Benchmark for chalcopyrite ZnGeAs2

### Density
| source | value | notes |
|---|---|---|
| r²SCAN+D4 | 5.37 g/cm³ | calculated |
| HSE06+D3 | 5.47 g/cm³ | calculated |
| hybrid DFT (HSE06) | 5.25 g/cm³ | calculated |
| r²SCANh | 5.33 g/cm³ | calculated |
| DFT (r2SCAN) | 5.3 g/cm³ | calculated |
| DFT (LDA) | 5.506 g/cm³ | calculated |
| DFT-PBEsol | 5.327 g/cm³ | calculated |
| r²SCAN+rVV10 | 5.37 g/cm³ | calculated |
| DFT-PBE | 5.088 g/cm³ | calculated |
| rev-vdW-DF2 | 5.19 g/cm³ | calculated |
| HSEsol | 5.41 g/cm³ | calculated |
| measured | 5.32 g/cm³ | chalcopyrite |